- cubic Sc3Pb (Pm-3m, cubic): r²SCAN+SOC electronic DOS in a window of about ±0.2 eV centered on the Fermi energy 2.164 states/eV per atom
- Y3Au2Ga (P4/mmm), +1.5% uniaxial strain along [100], other dimensions held: DFT-LDA electronic DOS in a window of about ±0.2 eV centered on the Fermi energy 0.611 states/eV per atom, energy relative to the unstrained structure 1.913 meV/atom, σ (uniaxial, tension positive) 1.888 GPa
- orthorhombic TaW3 (Immm, orthorhombic), -2% biaxial strain in the (001) plane: GGA-PBEsol electronic DOS in a window of about ±0.2 eV centered on the Fermi energy 0.378 states/eV per atom, mean magnitude of the group velocity on the Fermi surface 8.029 10⁵ m/s, energy relative to the unstrained structure 20.90 meV/atom, direction-averaged in-plane stress σip (positive for tension) -10.93 GPa
- tetragonal TaRu5 (P4/mmm, tetragonal), on the lattice of TaCu5: HSE electronic DOS in a window of about ±0.2 eV centered on the Fermi energy 0.783 states/eV per atom
- rhombohedral CdSnPAs (R3m, rhombohedral): r²SCAN electronic DOS in a window of about ±0.2 eV centered on the Fermi energy 0.056 states/eV per atom
- hexagonal BaRh3B2 (P6/mmm, hexagonal), -1% biaxial strain in the (0001) plane: HSE electronic DOS in a window of about ±0.2 eV centered on the Fermi energy 0.243 states/eV per atom, energy relative to the unstrained structure 3.864 meV/atom, direction-averaged in-plane stress σip (positive for tension) -4.499 GPa
- hexagonal SrCo3Ga2 (P6/mmm, hexagonal), on the lattice of SrIr3Ga2: SCAN+rVV10 electronic DOS in a window of about ±0.2 eV centered on the Fermi energy 0.897 states/eV per atom, spin polarization near EF -61.52 %, largest on-site spin moment 1.577 μB
- monoclinic LaAu2Sn2 (P2_1/m, monoclinic): GGA-PBEsol (remark: doubtful) electronic DOS in a window of about ±0.2 eV centered on the Fermi energy 0.398 states/eV per atom
- orthorhombic Sr3PdAs4 (Immm, orthorhombic): GGA-PBEsol electronic DOS in a window of about ±0.2 eV centered on the Fermi energy 0.300 states/eV per atom
- trigonal WTiSi3C5 (P3m1, trigonal), -2.4% uniaxial strain along [11-20], other dimensions held: HSE (remark: doubtful: the cells may differ in a second way, such as a distortion that only some of them made, so their differences needn't come from the stated change) electronic DOS in a window of about ±0.2 eV centered on the Fermi energy 0.131 states/eV per atom, energy relative to the unstrained structure 4.246 meV/atom, σ (uniaxial, tension positive) -8.789 GPa
- BaSrNi4 (Immm): r²SCAN+rVV10 (remark: doubtful: the average over energy may be far from the value at the Fermi level itself, and can even change the other way) electronic DOS in a window of about ±0.2 eV centered on the Fermi energy 1.124 states/eV per atom
- cubic Nb3CuN (Pm-3m, cubic): DFT-LDA electronic DOS in a window of about ±0.2 eV centered on the Fermi energy 0.856 states/eV per atom
- tetragonal LuMn2Si2 (I4/mmm, tetragonal): MVS electronic DOS in a window of about ±0.2 eV centered on the Fermi energy 0.600 states/eV per atom, spin polarization near EF -13.84 %, largest on-site spin moment 2.556 μB
- tetragonal Sr2K2NiO2Te2 (I4/mmm, tetragonal): r²SCAN+rVV10 (remark: not the ground state) electronic DOS in a window of about ±0.2 eV centered on the Fermi energy 0.062 states/eV per atom, spin polarization near EF -56.87 %, largest on-site spin moment 1.648 μB
- rhombohedral ordered Ge0.5Si3.5C (R3m, rhombohedral), -2% biaxial strain in the (0001) plane: GFN1-xTB (tight binding) electronic DOS in a window of about ±0.2 eV centered on the Fermi energy 0.098 states/eV per atom, energy relative to the unstrained structure 8.935 meV/atom, direction-averaged in-plane stress σip (positive for tension) -3.898 GPa
- Hf3VP4 (P3m1), on the lattice of Hf3TiP4: HSE electronic DOS in a window of about ±0.2 eV centered on the Fermi energy 0.269 states/eV per atom, spin polarization near EF -3.45 %, largest on-site spin moment 2.129 μB
- Hf2PdSi2 (Immm): GGA-PBEsol electronic DOS in a window of about ±0.2 eV centered on the Fermi energy 0.537 states/eV per atom
- cubic Pt7Ag (Fm-3m, cubic): GGA-PBEsol electronic DOS in a window of about ±0.2 eV centered on the Fermi energy 1.242 states/eV per atom, GH 81.39 GPa, VRH Young's modulus 221.6 GPa, C11 343.9 GPa, C12 227.1 GPa, C44 101.7 GPa
- hexagonal Ag3In (P6_3/mmc, hexagonal): r²SCAN electronic DOS in a window of about ±0.2 eV centered on the Fermi energy 0.295 states/eV per atom
- orthorhombic AgPdO2 (Pmmm, orthorhombic): rMS-RPBEl electronic DOS in a window of about ±0.2 eV centered on the Fermi energy 0.404 states/eV per atom, mean magnitude of the group velocity on the Fermi surface 3.374 10⁵ m/s
- tetragonal Pt5ZnSe (P4/mmm, tetragonal): DFT-LDA electronic DOS in a window of about ±0.2 eV centered on the Fermi energy 0.455 states/eV per atom
- rhombohedral ordered Ti0.2Hf0.8 (R-3m, rhombohedral), on the lattice of TiTa4: r²SCAN electronic DOS in a window of about ±0.2 eV centered on the Fermi energy 1.501 states/eV per atom, intraband plasma frequency ωp (isotropic average) 5.822 eV, intraband plasma energy for polarisation parallel to the basal plane 5.785 eV, intraband plasma frequency ωp (E ∥ c) 5.895 eV, directionally averaged resistivity–mean free path product 5.876 10⁻¹⁶ Ω m², basal-plane ρλ 5.960 10⁻¹⁶ Ω m²
- rhombohedral Ba2RhCu2 (R-3m, rhombohedral): HSE12 electronic DOS in a window of about ±0.2 eV centered on the Fermi energy 0.546 states/eV per atom
- tetragonal WRuAl2 (P4/mmm, tetragonal): MS-B86bl electronic DOS in a window of about ±0.2 eV centered on the Fermi energy 0.706 states/eV per atom, mean magnitude of the group velocity on the Fermi surface 4.676 10⁵ m/s